Calculated properties

- CaMg$_{2}$NBi (P4/mmm): sX-LDA (remark: doubtful: it includes the strain energy of another functional's geometry) E$_{mix}$ (ref. Ca$_{3}$NBi and Mg$_{3}$NBi, both Pm$\bar{3}$m) 19.52 meV per atom